Simulation summary

[PET-MAD-S 1.6 (machine-learned potential)] Au2ZnSiS4 (space group Pc): lowest zone-centre optic mode frequency (negative when imaginary) = 33.47 cm^-1
[rigid-ion Morse (force field)] Li2GeO3 (space group Cc): lowest zone-centre optic mode frequency (negative when imaginary) = 117.6 cm^-1